First-principles data

Formula & Symmetry & Functional & Calculated band gap [eV] \\
\hline
Hf4Ni7PdSn4 & P-43m & r2SCAN+rVV10 & 0.00 \\
ordered InP0.5As0.5 & P-6m2 & HSEsol & 0.00 \\